DFT results

When diffusion of the interstitial H in bulk NiAl is calculated with PBEsol (remark: the same calculation in r2SCAN missed its lab check), the activation energy for migration is 0.56 eV.
We ran rev-vdW-DF2 on the band of the Ru-N stretch of NH bonded to Ru and Si (mixed with the skeletal bend at Si bonded to four N; one mode per cell) at the reacting site after the step N-H* + Ru(EtCp)(dmpd) → N-Ru(EtCp)* + Hdmpd (dmpd = 2,4-dimethylpentadienyl) on (0001)-oriented β-Si3N4 with 6.0 NH2 and 6.0 NH surface species per nm² (1.5 nm² cell) (remark: such values missed their lab check in r2SCAN+rVV10; the product may have lower forms; less sure, as it couples to atoms that were held) and found that its harmonic vibrational frequency is 663 cm-1.